We ran r2SCAN meta-GGA on Zr2AlN MAX phase and found that its root-mean-square Fermi velocity is 5.33 10⁵ m/s, its plasma frequency along a is 4.27 eV, its plasma frequency along b is 4.27 eV and its plasma frequency along c is 3.77 eV.
When RhSnS [P21/c] is calculated with r²SCAN+rVV10, the volume is 18.5 Å³/atom.
We ran r2SCAN meta-GGA on Mn3Ni5 [Cmmm] and found that its energy of formation is -0.22 eV/atom.
We ran HSE06 hybrid DFT on BaBi2O4 [C2/m] and found that its computed band gap is 3.71 eV.
When CuBC4N4 [P-43m] is calculated with HSE06 hybrid DFT, the computed least direct gap is 4.94 eV.
We ran HSE06 hybrid DFT on CdAlBiTe [R3m] and found that its computed least direct gap is 0.58 eV.
We ran r2SCAN meta-GGA on La6Ga11TaO28 [C2] and found that its net moment is 0.00 μB/atom.
When the ordered CdTe0.8S0.2(11-21) surface [P3m1] is calculated with r²SCAN+rVV10, the surface energy is 0.37 J/m2.
We ran r2SCAN meta-GGA on Sr4LaO(BO3)3 [Cm] and found that its lattice thermal conductivity in its best direction at 300 K by the Boltzmann equation in r2SCAN is 1.37 W/(m K).
We ran ensemble Monte Carlo (on r²SCAN's valleys corrected by HSE06, with an input set by hand) on chalcopyrite MgSnP2 (bands: hse06, direction: fastest, kelvin: 300, field: 100, length: 50, height: 0.55, mass: 0.115) (remark: with an input chosen by hand) and found that its mean velocity of electrons over their first 50 nm at 100 kV/cm is 3.59 10⁷ cm/s and its electron mobility along the field by Monte Carlo is 2200 cm²/(V s).
We ran a learned potential, harmonic, on a structure that the potential relaxed and DFT didn't on Sc5Ge3 [P63/mcm] (element: Sc) and found that its lowest optical phonon at Γ (negative if imaginary) by a learned potential is 64 cm⁻¹, its highest phonon at Γ without the LO shift by a learned potential is 326 cm⁻¹, its lowest phonon among the waves that double the cell (negative if imaginary) by a learned potential is 71 cm⁻¹, its most imaginary phonon (negative, or 0 if there is none) by a learned potential is 0 cm⁻¹, its top of the phonon spectrum by a learned potential is 326 cm⁻¹ and its mean phonon frequency by a learned potential is 187 cm⁻¹.
We ran r²SCANh on KTbZnTe3 [Cmcm] (remark: 4f levels left out) and found that its computed band gap is 2.24 eV.
We ran r²SCAN, for the best-conducting or the mean polarisation on ErNiAl4 [Cmcm] (remark: above a zero of ε1 at 1.99 eV that is too damped to count) and found that its energy of the lowest plasmon for the best-conducting or the mean polarisation is 15.90 eV.
When FeCo3Al2 [P4/mmm] is calculated with revTPSS, the largest atomic moment is 2.84 μB, the magnetisation is 0.89 T, the size of the spin polarisation at Fermi level is 78 % and the lead of parallel spins over the best other order is 21 meV per magnetic atom.
We ran r²SCAN+rVV10, for one domain at 0 K on ordered MgTe0.75Se0.25 [P-4m2] and found that its size of the longitudinal piezoelectric coefficient d along c is 0.0 pC/N.
We ran r²SCAN+rVV10 on the Sr2Ga(001) surface [Pnma] and found that its work function is 2.51 eV.
When Sr2Zr7O16 [R-3] is calculated with DD-r²SCANH with spin-orbit coupling, the excess of the least direct gap over the band gap by DD-r2SCANH is 0.17 eV.
When Mo2SeS3 [P21/m] is calculated with MPB, on r²SCAN+rVV10 with the gap of HSE06 (remark: the shortest wavelength that was tried), the shortest wavelength at which a waveguide's dispersion is anomalous is 1005 nm.
When AgHg2InS4 [I-42m] is calculated with HSE06 hybrid DFT, the computed least direct gap is 0.87 eV.
When GdAsTe [Pnma] is calculated with r2SCAN meta-GGA, the bulk modulus is 67 GPa.
We ran r2SCAN meta-GGA on BiWSbO6 [C2] and found that its density is 7.97 g/cm³, its energy above competing phases is 13 meV/atom and its cohesive energy is 5.14 eV/atom.
When the YMoN2(011) surface [P-1] is calculated with r2SCAN meta-GGA, the surface energy is 1.01 J/m2.
When MoOs3 [P63/mmc] (wavelength: 633, thickness: 10) is calculated with r²SCAN, from the optical spectrum, the plasma energy of the free electrons is 6.60 eV.
We ran ensemble Monte Carlo (on r²SCAN's valleys corrected by HSE06) on Zn4BeS5 [I-4] (bands: hse06, direction: fastest, kelvin: 300, field: 100, length: 50) and found that its maximum drift velocity of electrons is 1.56 10⁷ cm/s, its field at which electrons reach 90% of their maximum velocity is 58 kV/cm, its fall of the electrons' velocity between the field of its maximum and twice that field is 16 %, its drift velocity of electrons at 100 kV/cm is 1.51 10⁷ cm/s, its mean energy of electrons at 100 kV/cm is 0.285 eV and its mean velocity of electrons over their first 50 nm at 100 kV/cm is 1.779 10⁷ cm/s.